Simulation summary

We ran DFT (PBEsol) on the Ruddlesden-Popper phase Sr$_4$Ti$_3$O$_{10}$ with 2 La-for-Sr and 2 Sc-for-Ti substitutions per 2 formula units (lowest-energy ordering found, stress-free, P1 symmetry, axes from the undistorted Ruddlesden-Popper structure (a ≤ b), single-domain clamped crystal at 0 K) (remark: the same calculation in r2SCAN+rVV10 missed its lab check; the Ruddlesden-Popper cell can't hold tilts that may lower it; the cell is polar, so this may be a frozen ferroelectric's response) and found that its average total (electronic + ionic) dielectric constant is 64.0, its a-axis static dielectric constant is 91.5, its ε$_b$(0) is 73.9 and its static dielectric constant along c is 26.7.
When the open [11$\bar{2}$] step on the (111) surface of Pt (Fm$\bar{3}$m) (not reconstructed, height of one monolayer) is calculated with RPBE on rescaled PBEsol geometries (remark: the same calculation in r2SCAN+rVV10 missed its lab check), the step energy ratio β/β_B (per unit length, B = close-packed step with a triangular microfacet) is 1.76 and the isolated-ledge energy per unit length extrapolated from vicinal surfaces with 5.5–13.8 Å wide terraces is 90.5 meV/Å.
When gaseous WCl5(NCO) (name: pentachloro(isocyanato)tungsten) is calculated with binary-encounter-Bethe (BEB) theory on G0W0 levels//ωB97X-D3(BJ) (remark: not checked against measurements), the total electron-impact ionization cross section at 100 eV is 25.5 Å², the total electron-impact ionization cross section at 200 eV is 20.1 Å², the total electron-impact ionization cross section at 500 eV is 11.7 Å² and the total electron-impact ionization cross section at 1000 eV is 7.08 Å².
We ran RPBE on r2SCAN geometries on solute Sn atoms in HfB$_2$ (P6/mmm) (rich limits from the elemental reference phases or the onset of spontaneous vacancy formation, neglecting secondary compound phases) (remark: the same calculation in r2SCAN missed its lab check; may not be converged with the cell's size; this route is in doubt) and found that its Hf-rich equilibrium activation enthalpy of diffusion via V_Hf, with its most stable site as the zero of energy is 9.56 eV and its Q (V_Hf mechanism, equilibrium, B-rich, from the most stable site) is 6.24 eV.
When the etch step (*Ge)(*GeH)Ge(OH)2 + H2O(g) → (*GeH)Ge(OH)3 + *GeH (H2O breaking the Ge-Ge back bond; once the site has reacted with 1 H2O) on hydrogen-terminated germanium (110) with one Ge-H bond per top-layer atom (1.36 nm² supercell) is calculated with HSE06-D3(BJ)//r2SCAN+rVV10 with a ωB97M-V cluster correction (remark: not checked against measurements), the reactant adsorption energy (negative if bound) is -0.44 eV and the relative energy of the product (separated reactants = 0) is -0.45 eV.
We ran rev-vdW-DF2 on CH$_3$CHOH adsorbed on the MeCp-precovered Ru(0001) surface (1.9 MeCp/nm²) (1.59 nm² surface supercell) (remark: this method missed its lab check on clean surfaces) and found that its E$_f$ [CH$_4$(g)/H$_2$O(g)/H$_2$(g) reference] is 1.39 eV.
We ran r2SCAN+rVV10 on the reaction Si-O + HBr → Si-Br + H-O of one molecule with one Si-O bond in FSG (SiOF) with 7 at.% F (modeled as Si$_{36}$F$_8$O$_{68}$) (at one 1.59 Å bond picked as typical, with the attacked Si bonded to 1 F and 3 O, and the leaving O to 2 Si at an angle of 153° to the bond) (remark: the glass is a bond-switching model) and found that its ZPE correction to the energy of the reactant complex (relative to the isolated molecule and pristine glass) is 0.05 eV.
When Al(CH$_3$)$_3$* dissociating to Al(CH$_3$)$_2$* + CH$_3$* on Al/Ni-terminated NiAl(110) carrying 1.2 preadsorbed iPr-dad per square nanometre (1.64 nm² cell, iPr-dad: 1,4-diisopropyl-1,4-diazabutadiene) is calculated with RPBE//rev-vdW-DF2 (remark: this method puts whole depositions too far uphill), the energy change of the surface reaction, each species adsorbed on its own is -0.04 eV.
We ran transition-state theory with Eckart tunneling on PBE0-D3(BJ)//ωB97X-D3(BJ) on the gas-phase reaction of Pt(CH$_3$)$_2$ with PH$_3$ giving the oxidative-addition product PtH(CH$_3$)$_2$(PH$_2$) (remark: the same calculation in ωB97M-V missed its lab check on rates; a lower saddle may exist; needs a change of spin, so may be far slower; may be far slower at low pressure; the pair may be trapped as a complex; a path in another spin may be far faster; strong spin-orbit coupling is left out) and found that its log10 of the triplet-channel high-pressure limiting rate coefficient in cm³ molecule⁻¹ s⁻¹ at 100 °C is -25.9, its log10 of the triplet-channel high-pressure limiting rate coefficient in cm³ molecule⁻¹ s⁻¹ at 200 °C is -22.9, its log10 of the triplet-channel high-pressure limiting rate coefficient in cm³ molecule⁻¹ s⁻¹ at 300 °C is -21.0 and its log10 of the triplet-channel high-pressure limiting rate coefficient in cm³ molecule⁻¹ s⁻¹ at 400 °C is -19.6.
We ran DFT (r2SCAN) on cleavage through a sheet of Mn on Cu sites in the (100) plane of Cu (Fm-3m) (3.92 Mn per nm² or 1 per 4 primitive cells of the plane, neutral cell, cut between atomic planes 1.79 Å apart, with Mn on the relaxed surface after cleaving) and found that its q$_{Bader}$(Mn) is 0.68 e, its shortest Mn-Cu interatomic distance is 2.543 Å, its vertical position of Mn with respect to the outermost host atom (positive outward) is 0.24 Å and its magnetic moment on the Mn atom is 4.13 μB.
When interstitial H in amorphous In-Hf-Zn-O with an In:Hf:Zn atomic ratio of 3:1:2 (145-atom supercell, sample 3) is calculated with DD-PBE0 + transition-state theory with r2SCAN prefactors (remark: a learned potential made the glass; the activation energy is too high, to judge by measurements on In-Ga-Zn oxides), the activation energy of the defect's diffusivity at charge +1, 100 to 400 °C is 1.25 eV and the log₁₀(D₀ / cm² s⁻¹) for charge state +1, 100–400 °C is -1.7.
When the reaction N-H* + WF6 → N-WF5* + HF (first ligand exchange) on β-Si3N4(10-10) with 4.5 NH2 and 4.5 NH per nm² (1.32 nm² cell) is calculated with HSE06-D3(BJ)//r2SCAN+rVV10 (remark: other bonds change too), the theoretical thin-slab E$_g$ at the TS including surface states is 2.85 eV, the theoretical post-reaction bandgap of the thin slab with surface states included and any volatile product desorbed is 3.16 eV, the top of the slab's occupied states referenced to vacuum after the step once any gaseous product has left is -6.71 eV and the lowest unoccupied eigenvalue of the final-state slab (E$_{vac}$ = 0, any gas-phase product removed) is -3.55 eV.